Computed values

- monoclinic Y6C3SeS2 (space group C2/m): DFT (PBEsol) density of states within about 0.4 eV of the Fermi level 0.174 states/eV per atom, shear modulus (Hill average) 77.04 GPa, Young's modulus (Hill average) 187.0 GPa, highest zone-centre vibration of the computed cell 465.6 cm⁻¹, energy of mixing from Y2CS and Y2CSe in the R-3m structure 5.231 meV/atom, Poisson's ratio (Hill average) 0.213
- monoclinic BaY2O3 (space group C2/m): SevenNet-0 (machine-learned potential) elastic Debye temperature 312.6 K
- orthorhombic InGa3Al2P6 (space group Pmm2): DD-r2SCANH calculated band gap 2.24 eV
- tetragonal B2PAs (space group P-4m2), -1.5% (100) biaxial strain: DFT (PBEsol) volume 12.2 Å³/atom
- monoclinic Al2P2SeS5 (space group Cm): HSE06+D3(BJ) mean electron mass 0.37 m_e
- tetragonal Ga2GeS (space group I-42d): HSE06 hybrid DFT volume 22.3 Å³/atom
- rhombohedral CoIr3Sb4Se4 (space group R3), in the unit cell of CoIr3Sb4Te4: r2SCAN meta-GGA lowest optical phonon at the zone centre (negative if imaginary) 91.19 cm⁻¹
- tetragonal zirconium(IV) oxide, +4.5% shear deformation between [100] and [001]: PET-OMAD-S+D3(BJ) (machine-learned potential) mean lattice thermal conductivity at 300 K 6.569 W/(m K), lattice thermal conductivity across the c axis at 300 K 7.213 W/(m K), lattice thermal conductivity along the c axis at 300 K 5.282 W/(m K), mean lattice thermal conductivity at 300 K with a single isotope of each element 6.602 W/(m K); vs measured: unstrained ZrO2 (P42/nmc): thermal conductivity 2.3 W/(m K) (TZP ceramic); unstrained ZrO2 (tetragonal, P42/nmc): thermal conductivity 2.5 W/(m K) (ceramic, 293 K, Y2O3-stabilised (Y-TZP)), thermal conductivity 3 W/(m K) (ceramic, yttria-stabilised (Y-TZP))